Calculated properties

## tetragonal AlFe2Ti in P4/mmm, no. 123
v2-sregTM results
remark: doubtful: the average over energy may be far from the value at the Fermi level itself, and can even change the other way
spin polarisation of the electronic states near the Fermi level: -53.02 %

## AlBiS2 in P2/c
r²SCAN results
volume per atom: 22.0 Å³ per atom

## orthorhombic TaTi3W4 in Cmm2, no. 35, (100) surface, 6.3-Å-thick slab
HSE06 results
calculated VBM–CBM gap: 0.00 eV

## BeCu2I4 in I-42m, (101) surface, 10.5 Å film
HSE06 results
calculated min. direct gap: 3.973 eV

## monoclinic Ag2BaS2SiTe2 in C2, no. 5, (100) surface, 17.8-Å-thick slab
HSE12s results
remark: doubtful: the cells may differ in a second way, such as a distortion that only some of them made, so their differences needn't come from the stated change
calculated min. direct gap: 1.921 eV

## triclinic Cu8Mg3Y in P1, no. 1, neutral vacant Cu site (site 3 of 4), 36-atom supercell, referenced to the pure elements
PBEsol results
E_f: 1.27 eV

## Ca2MnI6 in P-31m, sheet, 2 layers
LDA results
calculated VBM–CBM gap: 1.81 eV

## Pb2SnS3 in Pmmn, (100) surface, 12.4 Å film
PET-MAD-S 1.6 (machine-learned potential) results
surface energy per unit area: 0.24 J/m2

## tetragonal AuLaO in P4/nmm, no. 129, (101) surface, 10.6-Å-thick slab
PBEsol results
surface energy per unit area: 0.67 J/m2

## β-elemental tin in I41/amd, no. 141
r²SCAN results
density of states within about 0.4 eV of the Fermi energy: 0.471 states/eV per atom

## pyrochlore Mn2O7Sc2, Bi dopant on a Mn site, 1 out of 8
PBEsol+U results
total spin moment ms of the cell: 21.92 μB
largest local magnetic moment (spin contribution): 2.999 μB

## hexagonal KPZn in P63/mmc, no. 194, (11-20) surface, 8.1-Å-thick slab
PBEsol results
ionization potential: 3.85 eV